Computed values

## (11-20)-oriented Cd1 S2 Te2 Zn3 surface (P3m1), 4.1 Å film
HSE06 hybrid DFT results
E_surf: 0.2 J m-2

## (110)-oriented Cd2 Rb2 S1 Se2 surface (C2/m), 12.2 Å film
r2SCAN meta-GGA results
E_surf: 0.3 J m-2

## (110)-oriented Ni3 Se4 Te2 surface (C2/m), 14.4 Å film
HSE06 hybrid DFT results
remark: doubtful: it includes the strain energy of another functional's geometry
E_surf: 0.7 J m-2

## (100)-oriented S2 Sc3 Se1 surface (Immm), 7.4 Å film
HSE06 hybrid DFT results
remark: doubtful: it includes the strain energy of another functional's geometry
E_surf: 1.0 J m-2

## (10-10)-oriented Bi1 Ca1 Cu1 surface (P-62m), 18.6 Å film
vdW-DF3-opt1 results
remark: doubtful: it includes the strain energy of another functional's geometry
E_surf: 0.8 J m-2

## TiNb7 (I4/mmm), (100) surface, 6.9 Å film
HSEsol results
remark: doubtful: it includes the strain energy of another functional's geometry
E_surf: 2.4 J m-2

## (100)-oriented Ag1 Al1 Mg2 S4 surface (I-42m), 5.7 Å film
PBEsol+D3(BJ) results
remark: doubtful: it includes the strain energy of another functional's geometry
E_surf: 1.2 J m-2

## (11-20)-oriented P2 Pt2 Sr1 Y1 surface (P-3m1), 8.2 Å film
WC results
remark: doubtful: it includes the strain energy of another functional's geometry
E_surf: 1.3 J m-2

## (11-20)-oriented Co3 Cu1 Ru1 surface (R3m), 6.3 Å film
PET-OMat-S (machine-learned potential) results
E_surf: 2.3 J m-2

## (010)-oriented C5 Ti3 V2 surface (C2/m), 4.2 Å film
r2SCAN meta-GGA results
E_surf: 1.8 J m-2

## (110)-oriented Ir1 Ru2 Si3 surface (P4/mmm), 8.3 Å film
r2SCAN meta-GGA results
E_surf: 1.0 J m-2

## (111)-oriented body-centered cubic V surface, 3.4 Å film
r²SCAN-L results
remark: doubtful: it includes the strain energy of another functional's geometry
E_surf: 2.6 J m-2
observed: V (bcc, Im-3m): mean surface energy 2.5 J/m²